DFT results

CuMgO2 (Cmme), +3% uniaxial strain along [010] by r²SCAN (remark: doubtful: two programs disagree under PBEsol) -> shortest distance from Cu to its first shell of neighbours 1.948 Å